DFT results

We ran MACE-MPA-0 (machine-learned potential) on rhombohedral NiPt3S4 (R3m, rhombohedral) (remark: doubtful: it includes the strain energy of another functional's geometry) and found that its formation enthalpy is -0.2 eV atom⁻¹.
We ran RPBE on hexagonal CeCu2LaSn2 (P-6m2, hexagonal) (remark: doubtful: it includes the strain energy of another functional's geometry) and found that its formation enthalpy is -0.5 eV atom⁻¹.
When orthorhombic Ba2O5STi2 (Pmm2, orthorhombic) is calculated with MACE-MPA-0 (machine-learned potential), the formation enthalpy is -2.8 eV atom⁻¹.
We ran r2SCAN on tetragonal CaO6Sn2Sr (P4/mmm, tetragonal) and found that its formation enthalpy is -2.4 eV atom⁻¹.
We ran LAK on monoclinic ordered W0.5Mo0.5O2 (P21/c, monoclinic) (remark: doubtful: it includes the strain energy of another functional's geometry) and found that its formation enthalpy is -2.1 eV atom⁻¹.
We ran rev-vdW-DF2 on orthorhombic AlAsGaSb (Pmm2, orthorhombic) and found that its formation enthalpy is -0.3 eV atom⁻¹.
When WAs2 (I4/mmm) is calculated with PBEsol, the formation enthalpy is 0.2 eV atom⁻¹.
We ran RPBE on orthorhombic PdPtS2 (Pmm2, orthorhombic) (remark: doubtful: it includes the strain energy of another functional's geometry) and found that its formation enthalpy is -0.3 eV atom⁻¹.
We ran PBE on GaAl3PSb3 (Cm) and found that its formation enthalpy is -0.2 eV atom⁻¹.
When Na2InCl3 (P-3m1) is calculated with WC, the formation enthalpy is -1.6 eV atom⁻¹.
When hexagonal In2NdNi4Tl2 (P63/mmc, hexagonal) is calculated with PBE, the formation enthalpy is -0.1 eV atom⁻¹.
We ran PBE on Hf2GeSiO8 (P3m1) (remark: doubtful: it includes the strain energy of another functional's geometry) and found that its formation enthalpy is -2.6 eV atom⁻¹.
We ran PBEsol on orthorhombic AgCuHg2Na12O8 (Amm2, orthorhombic) (remark: doubtful: it includes the strain energy of another functional's geometry) and found that its formation enthalpy is -1.0 eV atom⁻¹.
When CsLiSnN2 (P-4m2) is calculated with PBE (remark: doubtful: it includes the strain energy of another functional's geometry), the formation enthalpy is 0.1 eV atom⁻¹.
We ran PBE on cubic AlGaO3 (Pm-3m, cubic) and found that its formation enthalpy is -1.6 eV atom⁻¹.
When tetragonal ordered Hf0.5Zr0.5N (P4/nmm, tetragonal) is calculated with r2SCAN, the formation enthalpy is -1.9 eV atom⁻¹.